Simulation summary

HSE06 predicts that ZrAgGa2 in P4/mmm (+3% biaxial strain in the (001) plane, other dimensions held) has a lowest optical phonon at the zone centre (negative if imaginary) of 85.97 cm⁻¹.

HSE06 gives Hf3C2 in P-3m1, trigonal (on the lattice of Sc3C2) (remark: without LO-TO splitting) a top optical phonon of 556 cm⁻¹.